Task: estimate the r2SCAN ΔSCF on r2SCAN+rVV10 geometries result for a Br atom (no bond to the surface; accepting 2 H bonds from N) of reacted HBr (split into Br (with no bond to the surface) and H (on N)) on non-crystalline Si₃N₄ with 4.3 F and 4.3 NH terminations per nm² (0.86 nm⁻² coverage) (remark: its lab check passed, but had no case like this; one small patch, and a learned potential made the glass; the surface is metastable, as it has a lower form; other products may be lower).
Answer: Br 3d5/2 binding energy (referenced to the vacuum level of the adsorbate-free surface, calibrated to one measured line) 71.99 eV

Q: What does r2SCAN ΔSCF on r2SCAN+rVV10 geometries give for a Br atom (bonded to Si) of intact adsorbed SiBr4 on (2×2)-O_hcp/Ru(0001) at θ_O = 0.25 (0.99 nm⁻² coverage) (remark: its lab check passed, but had no case like this; at best metastable, as a reacted form is lower)?
A: The Br 3d5/2 BE (vs. EF, one-point calibration to experiment) is 69.38 eV.

Task: estimate the PBEsol ΔSCF on r2SCAN+rVV10 geometries result for a Br atom (in a molecule with no bond to the surface; bonded to 3 F) of intact adsorbed BrF3 on α-cristobalite SiO2(101) with 4.9 single silanols per nm² (coverage 0.61 per nm²) (remark: its lab check passed, but had no case like this; less sure, as electrons probably drifted into a level that the hole pulls down).
Answer: Br 3d5/2 binding energy (referenced to the vacuum level of the adsorbate-free surface, calibrated to one measured line) 80.26 eV

Q: What does r2SCAN ΔSCF on r2SCAN+rVV10 geometries give for a Br atom (bonded to Si of the surface) of reacted TiBr4 (split into Br3Ti (on Ni and Si) and Br (on Si)) on clean NiSi(010) surface (indexed in Pnma with b as the shortest axis) (0.89 nm⁻² coverage) (remark: its lab check passed, but had no case like this; the thin slab distorts; the surface is metastable, as it has a lower form; other products may be lower)?
A: The Br 3d5/2 BE (vs. EF, one-point calibration to experiment) is 68.85 eV.